First-principles data

formula & space group & case & theory & remark & result \\
\hline
gaseous AlH((CH3)3CNH)(CH3) & - & - & ωB97X-D3(BJ) & - & dipole moment 1.26 D \\
BiSbTe₃ & P2/m, No. 10 & Pb on the Bi site (Pb_Bi), an ordered alloy, in the growth that favours it most, with chemical potentials relative to the elements of -0.97 eV for Pb and -0.67 eV for Bi & r2SCAN+rVV10 with HSE06 band edges & an unsure finite-size correction; not checked against measurements & formation energy with Fermi level at valence band top (charge -1) 0.28 eV; formation energy with Fermi level in mid gap -0.02 eV \\
the aqueous reaction SiF3(N(CH3)(SiH3)) + H2O → SiH3(NHCH3) + SiF3(OH) & - & undissociated molecules at 1 mol/L in pure water, no explicit solvent & ωB97M-V/C-PCM//B3LYP-D4 & checked against only a few measurements & Gibbs energy of reaction at 25 °C -38.2 kJ/mol \\
Se at the bcc Mo Σ9 (114)[11̄0] symmetric tilt GB & - & one solute atom per 0.84 nm² & RPBE & only its sign in r2SCAN was checked against measurements & Rice-Wang change in the work of separation per solute atom (negative if embrittling) (solute at its most stable site on either fracture surface) -2.88 eV \\
Si(110) surface with each topmost Si atom bonded to one F atom & - & etch step (*Si)(*SiF)SiF2 + F2(g) → (*Si)SiF3 + *SiF2 (F2 breaking the Si-Si chain bond; once the site has reacted with 1 F2), 1.25 nm² cell & r2SCAN+rVV10 & - & Si-F distance at the transition state (a bond that the reaction forms, shorter of two) 2.85 Å; Si-F distance at the transition state (a bond that the reaction forms, longer of two) 3.54 Å; F-F distance at the transition state (a bond that the reaction breaks) 1.45 Å; Si-Si distance at the transition state (a bond that the reaction breaks) 2.38 Å \\
GaAs(110) clean surface & - & reaction Ga(CH3)3(g) → Ga(CH3)2* + CH3* (dissociative adsorption; Ga(CH3)2 goes to the As atom and CH3 to the In atom) at two bonded surface atoms (bare In and bare As), 1.35 nm² cell & r2SCAN+rVV10 & the adsorbed state is at another site & zero-point correction to the adsorption energy before reaction 0.03 eV \\
aqueous conversion of [Ce(C5H7O2)(H2O)6]³⁺ (square antiprismatic, singlet, ligand bound by 2 carbonyl O) to [Ce(C5H7O2)(H2O)7]³⁺ (capped square antiprismatic, singlet, ligand bound by 2 carbonyl O) & - & balanced by liquid water; ligand, in any protonation state: acetylacetonate & ωB97M-V/SMD//B3LYP-D4 with no outer waters & not checked against measurements & standard Gibbs energy change at 25 °C 0.0 kJ/mol \\
CH₃CH(CH₃)NH adsorbed on Al/Cu-terminated η2-CuAl(001) (axes b < c < a) & - & - & rev-vdW-DF2 & - & net Bader charge on the adsorbate -0.87 e; work function change on adsorption (one adsorbate per 1.23 nm²) -0.44 eV; highest harmonic wavenumber of the adsorbate 3265 cm-1 \\
4-layer GaS stack with AbbA BaaB AbbA BaaB stacking & - & sites lettered from the bottom, anions in capitals & rev-vdW-DF2 with spin-orbit coupling & not checked against measurements & valence band maximum relative to the vacuum above (at 0.10 of the way from Γ to K) -5.933 eV; share of the valence band maximum on layer 1 from the bottom 14 %; share of the valence band maximum on layer 2 from the bottom 36 %; share of the valence band maximum on layer 3 from the bottom 36 %; share of the valence band maximum on layer 4 from the bottom 14 %; conduction band minimum relative to the vacuum above (at Γ) -4.169 eV \\
polar orthorhombic (Pca21) HfO₂ with Tm on 6.25% of the cation sites and compensating vacancies on 1.56% of the O sites & - & stress-free, one quasi-random Hf30Tm2O63 cell & r2SCAN+rVV10 & not checked against measurements & Hill bulk modulus 222 GPa; Hill shear modulus 111 GPa \\
Hf(CH3O)(MeCp)2 adsorbed on Hf/N-terminated HfN(100) & - & - & rev-vdW-DF2 & - & net Bader charge on the adsorbate -0.48 e; work function change on adsorption (one adsorbate per 1.54 nm²) -0.42 eV; highest harmonic wavenumber of the adsorbate 3172 cm-1 \\
cobalt silicide (Co₂Si) & Pnma, No. 62 & random distribution of cobalt vacancies, 3.1 per 100 lattice sites, or 5% of the Co sites, begun with parallel moments & LDA on PBEsol geometries & any ferromagnetism of this host is weak, and may not be real & density of states at the Fermi level 1.0 states/(eV atom) \\